Within r²SCAN+D4, the (110) AgCu surface in P4/mmm (thickness t = 8.2 Å) is found to have a work function Φ of 4.4 eV.
the (101) Nb5S4 surface in I4/m (thickness t = 6.2 Å) was studied in PBEsol, where its work function Φ equals 3.7 eV.
The (11-20) surface of WMo3Ru4 in P-6m2 (5.5 Å film) was studied in AM05, where its work function Φ equals 4.0 eV.
Within PBEsol, the (010) surface of Ta3TiC3Si in Cm (7.6 Å film) is found to have a work function Φ of 3.8 eV.
Within HSE06+D3(BJ), a free-standing 2D crystal of CSe2TaV in P3m1 (N = 2 layers) (remark: doubtful) is found to have a work function Φ of 4.9 eV.
the (110) BaCaZn surface in P4/nmm (thickness t = 10.9 Å) was studied in HSE12s, where its work function Φ equals 2.6 eV.
Within HSE06, the (110) surface of MnCu3Al4 in P4/mmm (6.2 Å film) is found to have a work function Φ of 4.5 eV.
Within r2SCAN, the (11-20) GeHf2N surface in P63/mmc (thickness t = 4.8 Å) is found to have a work function Φ of 3.4 eV.
Within r2SCAN, the (110) AgMgSn surface in F-43m (thickness t = 9.1 Å) is found to have a work function Φ of 4.4 eV.
the (11-20) Al3Cu3Ir2 surface in P3m1 (thickness t = 4.2 Å) was studied in r2SCAN, where its work function Φ equals 4.6 eV.
the (11-20) CuGeSr surface in P63/mmc (thickness t = 6.2 Å) was studied in HISS, where its work function Φ equals 3.1 eV.
Within r2SCAN, the (11-20) AgAu2CuIn surface in R3m (thickness t = 5.9 Å) is found to have a work function Φ of 4.4 eV.
Within AM05, the (110) BiNbZr2 surface in P4/mmm (thickness t = 15.5 Å) is found to have a work function Φ of 3.7 eV.
Within HSEsol, a (10-11) slab of CCr2Pd2 (~7 Å thick, indexed on the ordered crystal's axes, outermost Cr replaced by Ti) is found to have a work function Φ of 3.9 eV.
Within r2SCAN, a neutral S vacancy defect (Vac_{S}) (site 2 of 3) in a sheet of MnNb2S6 (27-atom host supercell) (remark: not the ground state; doubtful) is found to have a work function Φ of 5.7 eV.
The (110) surface of Fe3Co2Pt4Ni in Pmm2 (8.6 Å film) was studied in PBEsol, where its work function Φ equals 5.2 eV.